Calculations on Cd3SeTe2 (space group Cm) (+1% uniaxial strain along [001], other dimensions held) with MACE-MPA-0 (machine-learned potential) yield an energy relative to the unstrained cell of 0.477 meV/atom and a uniaxial stress, positive in tension of 0.442 GPa. Calculations on hexagonal InGaO3 (space group P63/mmc) (-1% biaxial strain in the (0001) plane) with DFT-PBEsol yield an energy relative to the unstrained cell of 2.343 meV/atom and a mean in-plane stress, positive in tension of -3.221 GPa. With GFN1-xTB (tight binding), we obtain for SnSi11 (space group P-4m2) (+1% biaxial strain in the (001) plane) an energy relative to the unstrained cell of 1.696 meV/atom and a mean in-plane stress, positive in tension of 1.178 GPa. With DFT-PBEsol, we obtain for MgHf2O5 (space group Cmcm) (-0.8% uniaxial strain along [010]) an energy relative to the unstrained cell of 0.536 meV/atom and a uniaxial stress, positive in tension of -1.671 GPa. With DFT-PBE, we obtain for RhPtPb4 (space group Cmme) (+2% uniaxial strain along [100], other dimensions held) an energy relative to the unstrained cell of 3.233 meV/atom and a uniaxial stress, positive in tension of 2.157 GPa. Calculations on ordered GaP0.125As0.75Sb0.125 (space group Pmm2) (+2% biaxial strain in the (001) plane) with DFT-PBEsol yield an energy relative to the unstrained cell of 5.926 meV/atom and a mean in-plane stress, positive in tension of 2.091 GPa. With DFT-PBE, we obtain for 3C-SiC (space group F-43m) (+3% uniaxial strain along [110]) an energy relative to the unstrained cell of 12.49 meV/atom and a uniaxial stress, positive in tension of 12.50 GPa. Calculations on ZrV4N5 (space group Immm) (-1.2% uniaxial strain along [100]) with DFT (r2SCAN) (remark: doubtful) yield an energy relative to the unstrained cell of 1.850 meV/atom. Calculations on Al3ScN4 (space group P-43m) (+1.6% uniaxial strain along [110]) with PET-MAD-S 1.6+D3(BJ) (machine-learned potential) yield an energy relative to the unstrained cell of 2.116 meV/atom and a uniaxial stress, positive in tension of 3.745 GPa. Calculations on Co3ZnF8 (space group P2/m) (+3% uniaxial strain along [010]) with PET-OMat-S (machine-learned potential) yield an energy relative to the unstrained cell of 3.847 meV/atom and a uniaxial stress, positive in tension of 3.360 GPa. With PET-OMat-S (machine-learned potential), we obtain for ordered Sc0.375In0.25Al0.375N (space group C2/m) (+3.38% shear strain between [100] and [010]) an energy relative to the unstrained cell of 6.036 meV/atom and a shear stress of 5.295 GPa. With SevenNet-0 (machine-learned potential), we obtain for MnNiP (space group P-62m) (-1.2% biaxial strain in the (0001) plane) an energy relative to the unstrained cell of 2.836 meV/atom and a mean in-plane stress, positive in tension of -3.386 GPa. Calculations on ordered TaAs0.5P0.5 (space group Imm2) (-3% biaxial strain in the (001) plane) with PET-OMat-S (machine-learned potential) yield an energy relative to the unstrained cell of 34.00 meV/atom and a mean in-plane stress, positive in tension of -10.93 GPa. With PET-OMAD-S (machine-learned potential), we obtain for Mo6NiRh (space group Pm-3) (-1% biaxial strain in the (110) plane) an energy relative to the unstrained cell of 3.474 meV/atom and a mean in-plane stress, positive in tension of -3.873 GPa. Calculations on ZrO2 (space group P42/nmc) (-2.4% biaxial strain in the (001) plane) with rigid-ion Morse (force field) (remark: doubtful) yield an energy relative to the unstrained cell of 31.31 meV/atom and a mean in-plane stress, positive in tension of -19.77 GPa. Calculations on ordered Mn3Sn0.5Ge0.5C (space group P4/mmm) (-1.5% biaxial strain in the (001) plane) with PET-OMat-S (machine-learned potential) yield an energy relative to the unstrained cell of 5.458 meV/atom and a mean in-plane stress, positive in tension of -5.580 GPa.